the gas-phase abstraction Si(CH3)3(N(CH3)2) + Br → Si(CH2)(CH3)2(N(CH3)2) + HBr was studied in ωB97X-D3(BJ), where its length of the newly formed Br–H bond in the second product equals 1.42 Å, its Mayer bond order of the new Br-H bond in the second product equals 0.99 and its charge on the bromine centre in the second product by Hirshfeld partitioning equals -0.10 e.